When YAlO$_{3}$ (space group R$\bar{3}$c, #167) is calculated with MACE-MPA-0 (machine-learned potential), the min. optical phonon freq. at Γ (imag. as negative) is 50.44 cm^-1. We ran PBEsol on ThHg2 (space group P63/mmc) (-1.2% biaxial strain in the (10-10) plane) and found that its min. optical phonon freq. at Γ (imag. as negative) is 57.53 cm^-1. When Be$_{2}$RuPt (space group P4/mmm, #123) (P = 8 GPa) is calculated with PW91, the min. optical phonon freq. at Γ (imag. as negative) is 113.5 cm^-1. We ran PW91 on AuCu$_{3}$Sn$_{4}$ (space group C2/m, #12) and found that its min. optical phonon freq. at Γ (imag. as negative) is 46.63 cm^-1. We ran PBE on ZrAgZnC$_{2}$ (space group I$\bar{4}$m2, #119) and found that its min. optical phonon freq. at Γ (imag. as negative) is 30.79 cm^-1. We ran PBEsol on TiSiC$_{2}$ (space group P3m1, #156) ((11$\bar{2}$0) biaxial strain, ε = +1.6%) and found that its min. optical phonon freq. at Γ (imag. as negative) is 194.5 cm^-1. We ran PBEsol on CaCl2-type CaBr$_{2}$ (space group Pnnm, #58) and found that its min. optical phonon freq. at Γ (imag. as negative) is 36.24 cm^-1, its ⟨ε$_{∞}$⟩ is 3.316 and its isotropically averaged refractive index n(λ → ∞) is 1.821. When CaAl$_{2}$Si$_{2}$ (space group P$\bar{3}$m1, #164) ((0001) biaxial strain, ε = +2%) is calculated with SevenNet-0 (machine-learned potential), the min. optical phonon freq. at Γ (imag. as negative) is 82.19 cm^-1. When VNbC$_{2}$ (space group P$\bar{6}$m2, #187) ((0001) biaxial strain, ε = -1%) is calculated with PET-OMat-S (machine-learned potential), the min. optical phonon freq. at Γ (imag. as negative) is 185.5 cm^-1. We ran PBEsol on Mo$_{3}$Ni (space group Pm$\bar{3}$m, #221) and found that its min. optical phonon freq. at Γ (imag. as negative) is 191.2 cm^-1. As measured, unstrained BP (zincblende, F-43m) has an electronic permittivity of 8.6. When zinc blende BP (space group F$\bar{4}$3m, #216) (uniaxial [111] strain of -4.5%) is calculated with PBEsol, the min. optical phonon freq. at Γ (imag. as negative) is 821.5 cm^-1 and the ⟨ε$_{∞}$⟩ is 9.410. When SiGe$_{7}$ (space group Pmm2, #25) is calculated with PBE, the min. optical phonon freq. at Γ (imag. as negative) is 71.96 cm^-1.